DFT results

crystal  space group  case  theory  result
YAu2Tl  Fm-3m  -  WC  density of states N(E) averaged over approximately E_F ± 0.2 eV 0.451 states/eV per atom; average v_F 8.456 10⁵ m/s
LuScSi2O7  C2  at the lattice parameters of YLuSi2O7  LAK  computed E_gap 4.89 eV